Calculated properties

PBEsol+DMFT predicts that In_{Ru} in O6Ru2Sr (space group P-31m, #162) (16.7% In doping) has a largest persistent d-electron local moment in the paramagnet of 1.367 μ_B and a largest equal-time local magnetic moment of any d shell of 2.081 μ_B. HSE12 gives a (001) slab of B2MoNi (approximately 13 Å thick, indexed in the unit cell of the ordered structure) a WF of 4.67 eV. LDA predicts that a neutral Ni-on-Ge antisite (9-fold site) in Hf2TiNi4Ge4 (space group Immm) (33-atom cell, from the pure elements) (remark: doubtful: it includes the strain energy of another functional's geometry) has an energy of formation of 1.95 eV. vdW-DF3-opt2 predicts that the (10-10) facet of Cu4Si2Ti3 (space group P-62m, #189) (5.2 Å thick film) (remark: doubtful: it includes the strain energy of another functional's geometry) has a surface energy σ of 2.50 J m-2. HSE06 predicts that neutral Va_{Al} (site 1 of 2) in ordered Ga0.25Al0.75N (space group I-42m, #121) (40-atom supercell, referenced to the pure elements) (remark: doubtful: it includes the strain energy of another functional's geometry) has an energy of formation of 9.75 eV. PBEsol predicts that neutral Rb_{i} in Cl2Rb (space group I4/mmm, #139) (supercell size: 30 atoms) (remark: doubtful) has a total magnetic moment per cell of 1 μ_B. HSEsol+SOC gives a (100) slab of CoRh2Se6 (approximately 9 Å thick, indexed in the unit cell of the ordered structure) a WF of 5.22 eV. LDA gives the (11-20) surface of Sc4InC2S (space group P-6m2) (5.0 Å film) (remark: doubtful: it includes the strain energy of another functional's geometry) a surface energy σ of 1.84 J m-2. HSE06 gives the (100) facet of GeHfO4 (space group P4/nbm, #125) (5.1 Å thick film) an IP of 8.46 eV. HSEsol predicts that the (100) facet of Pb3SSe4Sn2 (space group I4/mmm, #139) (6.4 Å thick film) (remark: doubtful) has a WF of 4.14 eV. r2SCAN gives Cl_{S} (4-fold site) in AsNaS2 (space group Cc, #9) (1-in-16 replacement) (remark: doubtful: the result may have an error that comes from the set-up or the analysis) an average distance from the dopant site to its 2 nearest neighbors of 2.604 Å. PBEsol gives Nb3Ni8Rh4W (space group I4/mmm, #139) a polycrystalline P-wave velocity of 6.084 km/s, an aggregate shear-wave velocity V_S of 3.222 km/s and a Θ_D (elastic) of 459.9 K. r2SCAN+D4 gives the (11-20) facet of InO3Si (space group P-31m, #162) (4.8 Å thick film) an EA of 4.46 eV. r2SCAN predicts that W_{Ta} in Nb4Si5Ta2 (space group C2/c, #15) (1-in-8 replacement) has a substitutional energy of 0.63 eV. PBEsol gives neutral Ti_{Ta} (site 2 of 2) in C4NbTa2Ti (space group R3m, #160) (32-atom supercell, referenced to the pure elements) an energy of formation of -0.88 eV. r2SCAN predicts that a neutral Hf vacancy (site 4 of 4) in VHf4TaC6 (space group P1) (36-atom cell, from the pure elements) has an energy of formation of 7.68 eV. rVV10 predicts that Ta_{Hf} (6-fold site) in Ti2Ni-type Hf2Rh (1-in-16 replacement) has a density of states N(E) averaged over approximately E_F ± 0.4 eV of 0.960 states/eV per atom. PET-MAD-S 1.6 (machine-learned potential) gives the (100) facet of Po3Ra (space group P4/mbm, #127) (4.1 Å thick film) a surface energy σ of 0.34 J m-2. r2SCAN predicts that neutral Va_{Cu} in Cu4PdSb (space group F-43m, #216) (supercell size: 24 atoms) has a density of states N(E) averaged over approximately E_F ± 0.4 eV of 0.418 states/eV per atom. HSE06 predicts that a neutral As vacancy (site 2 of 2) in Sn4As3S (space group Cmmm) (32-atom cell, from the pure elements) (remark: doubtful: it includes the strain energy of another functional's geometry) has an energy of formation of 0.55 eV. PBEsol predicts that neutral Ge_{Se} (site 3 of 3) in ordered Sn0.4Ge0.6S0.4Se0.6 (space group Cm, #8) (supercell size: 30 atoms) has a calculated energy of the lowest unoccupied state relative to the highest occupied state of 0.000 eV. HSEsol+SOC gives a neutral Al vacancy in Zr3Rh2AuAl3 (space group P-62m) (27-atom cell) a density of states N(E) averaged over approximately E_F ± 0.4 eV of 0.328 states/eV per atom. PBEsol gives Bi3InSe6 (space group Cmc21, #36) an aggregate shear-wave velocity V_S of 1.515 km/s and a Θ_D (elastic) of 166.4 K. PBEsol predicts that C2GaTa4Zn (space group P-6m2, #187) has a density of states N(E) averaged over approximately E_F ± 0.2 eV of 0.341 states/eV per atom, a polycrystalline shear modulus in the Voigt-Reuss-Hill approximation of 118.0 GPa, an E_VRH of 295.8 GPa, a single-crystal elastic constant C11 of 361.8 GPa, a single-crystal elastic constant C12 of 121.8 GPa and a single-crystal elastic constant C13 of 134.3 GPa. r2SCAN predicts that neutral Va_{Ag} in Ag3BaTe3 (space group R-3, #148) (supercell size: 28 atoms) has an average outward displacement of the defect's nearest neighbors of -0.056 Å and a max. displacement of host atoms of 0.151 Å. HSE06 predicts that O substituting for N (4-fold site) in Li4Ca3Si2N6 (space group C2/m) (1 in 12) (remark: doubtful: it includes the strain energy of another functional's geometry) has a substitutional energy of -0.51 eV. r2SCAN+SOC gives the (001) facet of AuMg8Rh2 (space group C2/m, #12) (18.5 Å thick film) a WF of 3.61 eV. LDA gives a neutral Te vacancy (site 2 of 2) in Y8CGe3Te4 (space group R-3m) (32-atom cell) a total magnetic moment per cell of 0.000 μ_B and a highest spin moment of any atom of 0.000 μ_B. r2SCAN gives neutral In_{P} (site 2 of 2) in ordered InP0.5Sb0.5 (space group P-3m1, #164) (36-atom supercell, referenced to the pure elements) (remark: doubtful) an energy of formation of 0.71 eV. PBEsol predicts that ordered Ba0.5Sr0.5CuGe3 (space group Amm2, #38) has a formation energy of -0.40 eV per atom. r2SCAN+rVV10 predicts that neutral Va_{W} (site 1 of 8) in ordered Ta0.75Nb0.25W2 (space group P3m1, #156) (supercell size: 36 atoms) has a density of states N(E) averaged over approximately E_F ± 0.4 eV of 0.564 states/eV per atom. HSE06 predicts that the (100) facet of NiPTa (space group Pnma, #62) (6.0 Å thick film) (remark: doubtful: it includes the strain energy of another functional's geometry) has a surface energy σ of 2.70 J m-2.